DFT results

When triclinic In₃BiTa₄O₁₆ in P1 is calculated with HSE, the bulk elastic modulus is 163 GPa.

When KSrSb in P4/nmm is calculated with GGA-PBEsol, the bulk elastic modulus is 16 GPa.

We ran SevenNet-l3i5 (machine-learned potential) on hexagonal Zr₃In₃Al₂ in P6̄2m (remark: doubtful: it relaxed to a cell whose proportions differ from the given one's by over 8%) and found that its bulk elastic modulus is 90 GPa.

We ran GFN1-xTB (tight binding) on orthorhombic B₂NP in Pmn2₁ and found that its bulk elastic modulus is 230 GPa.

We ran PET-OMat-S (machine-learned potential) on monoclinic Pd₂AuCu₂ in C2/m and found that its bulk elastic modulus is 150 GPa.

When Ag3BiSe4 in P-43m is calculated with GGA-PBEsol, the bulk elastic modulus is 55 GPa.

When SrMg2Sn2 in I4/mmm is calculated with vdW-DF-cx, the bulk elastic modulus is 42 GPa.

When tetragonal IrIn₂ in I4/mcm is calculated with r²SCAN, the bulk elastic modulus is 103 GPa.

We ran HSE on cubic HfOsCoGa in F4̄3m and found that its bulk elastic modulus is 218 GPa.

We ran GGA-PBEsol on tetragonal Ba₂CoAuN in P4/mmm and found that its bulk elastic modulus is 69 GPa.

We ran SevenNet-l3i5 (machine-learned potential) on orthorhombic CaCrOS in Cmc2₁ (remark: doubtful: it relaxed to a cell whose proportions differ from the given one's by over 8%) and found that its bulk elastic modulus is 46 GPa.

We ran GGA-PBEsol on tetragonal PdNi₂Sn in P4/mmm and found that its bulk elastic modulus is 185 GPa.

When rhombohedral cadmium metastannate in R3c is calculated with MACE-MPA-0 (machine-learned potential), the bulk elastic modulus is 147 GPa. In experiments on CdSnO3 (phase not stated), the bulk modulus is 185 GPa.

We ran PET-OMat-S (machine-learned potential) on cubic HgYAuGa in F4̄3m and found that its bulk elastic modulus is 68 GPa.

When BaYPd2Al4 in Amm2 is calculated with PET-OMAD-S (machine-learned potential), the bulk elastic modulus is 69 GPa.

We ran PET-MAD-S 1.6 (machine-learned potential) on tetragonal BaRaTe₆ in P4̄ and found that its bulk elastic modulus is 24 GPa.